[HSE06] aurivilliusite (Hg2OI): calculated smallest direct band-gap energy E_g,dir = 1.78 eV
[r2SCAN+U] cubic Rb2UTcO6 [Fm-3m, #225]: calculated smallest direct band-gap energy E_g,dir = 0.91 eV
[HSE06] orthorhombic RbTlAlF5 [Pmmm, #47]: calculated smallest direct band-gap energy E_g,dir = 6.39 eV
[r2SCAN+rVV10] RbOH·2H2O [P4mm]: calculated smallest direct band-gap energy E_g,dir = 5.46 eV
[r2SCAN+U] CrV4O6 [P1]: calculated smallest direct band-gap energy E_g,dir = 0.54 eV
[r2SCAN+rVV10] Pb5Mg2Te2I10 [P-3m1]: calculated smallest direct band-gap energy E_g,dir = 1.65 eV
[HSE06] trigonal ordered K0.5Li0.5BeAs [P-3m1, #164]: calculated smallest direct band-gap energy E_g,dir = 2.33 eV
[HSEsol] orthorhombic InAlSnCl6 [Pna2_1, #33]: calculated smallest direct band-gap energy E_g,dir = 4.15 eV, volumetric mass density = 2.98 g/cm³, decomposition energy ΔE_d (compound minus competing phases) = 41 meV/atom